dissociative ionization of gaseous CF$_3$OCH$_3$ by electron impact to give CF$_3$O + CH$_3$⁺ + 2 e⁻, parent molecule: methyl trifluoromethyl ether; ωB97M-V//ωB97X-D3(BJ); thermodynamic energy threshold E$_{thr}$ at 0 K 13.85 eV
reaction Si2H6* → 2 SiH3* on Si-terminated C49-TiSi2(021) (axes a < c < b); r2SCAN+rVV10//rev-vdW-DF2 (remark: not checked against measurements); reaction energy with each species adsorbed separately -1.87 eV
amorphous InGaZnO_x (In/Ga/Zn molar ratio 5/1/3), In atom (bonded to 5 O; 3.16 Å from the defect) at interstitial H (charge -1; as a hydroxyl; nearest metals Zn at 2.6 Å, In at 2.6 Å, Zn at 3.0 Å, In at 3.0 Å and In at 3.2 Å); HSE06 on r2SCAN geometries (remark: such values missed their lab check, which had only other elements; a learned potential made the glass; it may ionize in a larger cell; metals trap two of the electrons, and in HSE06 such forms are almost never as stable as charge +1; includes a lasting rearrangement of the glass); ¹¹⁵In quadrupole coupling C_Q (eQV_zz/h) -186 MHz
amorphous InGaZnO_x (In/Ga/Zn molar ratio 2/1/2), In atom (bonded to 6 O; 3.59 Å from the defect) at an O vacancy holding two H (charge 0; as two H on metals; the missing O was bonded to 3 In and 1 Ga; nearest metals Ga at 1.9 Å, In at 2.3 Å, In at 2.6 Å, In at 2.6 Å and Ga at 3.3 Å); HSE06 on r2SCAN geometries (remark: such values missed their lab check, which had only other elements; a learned potential made the glass; the sign means little, as η is near 1); ¹¹⁵In quadrupole coupling C_Q (eQV_zz/h) 123 MHz
OH-terminated amorphous TiO$_2$ (4.1 OH nm⁻²), reaction Hf(OtBu)4 → Hf(OtBu)3* + OtBu* (Hf(OtBu)4 = tetrakis(tert-butoxo)hafnium), lateral cell area: 1.46 nm²; rev-vdW-DF2//r2SCAN+rVV10 (remark: not checked against measurements; one patch of a glass that a learned potential made; the product is barely a minimum); ΔE, separated reactants → adsorbed products -1.72 eV
a-InGaZnO$_4$ (low density, 5.24 g/cc), In atom (bonded to 6 O at 2.08 to 2.63 Å), non-defective cell, melt-quench realization 7; r2SCAN with semicore states (remark: such values missed their lab check, which had only other elements; a learned potential made the glass); ¹¹⁵In quadrupole coupling C_Q (eQV_zz/h) 223 MHz
cubic BAs (F-43m, no. 216), H diffusing interstitially, path: the lowest for long-range travel, charge -1; r2SCAN (remark: not checked against measurements); lowest principal component of the activation elastic dipole tensor, transition state minus the orientation average of the ground state (positive if the crystal expands) -12.2 eV; intermediate principal component of the activation elastic dipole, saddle point minus orientation-averaged ground state (positive if it expands the crystal) -1.9 eV; ΔP$_{max}$, largest principal elastic dipole of the transition state after subtracting the orientation-averaged ground-state dipole (positive for dilatation of the crystal) 15.4 eV
gaseous PCl2(NEtMe), name: dichloro(ethylmethylamino)phosphine; ωB97M-V without VV10//ωB97X-D3(BJ) (remark: not checked against measurements); rotationally averaged electronic polarisability in the static limit 15.0 Å^3